the Al0.875Ga0.125Sb/AlSb heterojunction on a (001) GaSb substrate was studied in HSE06+SOC, where its conduction-band edge of AlSb above that of Al0.875Ga0.125Sb equals 0.00272 eV, its valence-band edge of Al0.875Ga0.125Sb above that of AlSb equals 0.0594 eV, its computed Eg(Al0.875Ga0.125Sb) equals 1.39 eV and its computed Eg(AlSb) equals 1.46 eV.

Within r2SCAN+rVV10, a SrFI/HgI2 van der Waals heterostructure is found to have an interfacial binding energy (Eb) of 7.80 meV/Å^2, a d_int of 3.79 Å and an interface dipole of -0.0412 eV.

Within r2SCAN+rVV10, the Pt(100) (Fm-3m)/DyNiSb(100) (F-43m) interface (remark: this method failed a lab check: work of separation) is found to have a work of separation of 3.81 J m⁻².

the ZnS(0001)A (P6_3mc) [4H polytype]/MgTe(10-10) (P6_3mc) interface was studied in r2SCAN+rVV10, where its work of separation equals 0.625 J m⁻², its shortest distance across the interface equals 2.39 Å and its interface dipole equals -0.0427 eV.

the HfSe3(101) (P2_1/m)/La2O3(01-11) (P-3m1) interface was studied in r2SCAN+rVV10 with HSE06 band edges, where its valence-band edge of HfSe3 above that of La2O3 equals 2.05 eV and its conduction-band edge of HfSe3 above that of La2O3 equals -2.40 eV.

the Ge(110) (Fd-3m)/BaSnO3(100) (Pm-3m) interface, fit 4 was studied in r2SCAN+rVV10, where its work of separation equals 1.23 J m⁻², its shortest distance across the interface equals 1.84 Å and its interface dipole equals 0.813 eV.

Within r2SCAN+rVV10 with HSE06 band edges, the Rb2CaH4(001) (I4/mmm)/ZrS2(0001) (P-3m1) interface is found to have a valence-band edge of Rb2CaH4 above that of ZrS2 of 0.925 eV and a conduction-band edge of Rb2CaH4 above that of ZrS2 of 3.68 eV.

the In0.6875Al0.0625Ga0.25As/In0.5Al0.25Ga0.25As heterojunction on a (001) InP substrate was studied in HSE06+SOC, where its conduction-band edge of In0.5Al0.25Ga0.25As above that of In0.6875Al0.0625Ga0.25As equals 0.259 eV, its valence-band edge of In0.6875Al0.0625Ga0.25As above that of In0.5Al0.25Ga0.25As equals 0.166 eV, its computed Eg(In0.6875Al0.0625Ga0.25As) equals 0.578 eV and its computed Eg(In0.5Al0.25Ga0.25As) equals 1.00 eV.

the CdTe(110) (F-43m)/Bi2S3(100) (Pnma) interface was studied in r2SCAN+rVV10 with HSE06 band edges, where its valence-band edge of CdTe above that of Bi2S3 equals 0.806 eV and its conduction-band edge of CdTe above that of Bi2S3 equals 0.471 eV.

the LaMg2(110) (Fd-3m)/RbHgF3(110) (Pm-3m) interface was studied in r2SCAN+rVV10 (remark: this method failed a lab check: work of separation), where its work of separation equals 4.88 J m⁻².

the BaSe3(100) (P-42_1m)/B(10-11) (R-3m) interface was studied in r2SCAN+rVV10 with HSE06 band edges, where its valence-band edge of BaSe3 above that of B equals -0.981 eV and its conduction-band edge of BaSe3 above that of B equals -1.18 eV.

C2/m CuAl(001) on Pm-3m KMgF3(100) was studied in r2SCAN+rVV10 with HSE06 band edges (remark: this method failed a lab check: a barrier's change between two metals on one substrate), where its Schottky barrier to the conduction band equals 3.66 eV and its Schottky barrier to the valence band equals 6.14 eV.

Within r2SCAN+rVV10, the MnIr(110) (P4/mmm)/Mg3Sb2(0001) (P-3m1) interface is found to have a shortest distance across the interface of 2.67 Å and an interface dipole of 1.68 eV.

Within r2SCAN+rVV10, the CdGeAs2(101) (I-42d)/C(110) (Fd-3m) interface is found to have a shortest distance across the interface of 2.03 Å.

Within r2SCAN+rVV10, the Ta3Al2C(110) (P4_132)/CaO(100) (Fm-3m) interface, fit 2 is found to have a shortest distance across the interface of 1.94 Å and an interface dipole of 2.97 eV.

Within r2SCAN+rVV10 with HSE06 band edges, Pnma GeSe(100) on P21/c La2SiO5(100) is found to have a valence-band edge of GeSe above that of La2SiO5 of 2.76 eV and a conduction-band edge of GeSe above that of La2SiO5 of -2.15 eV.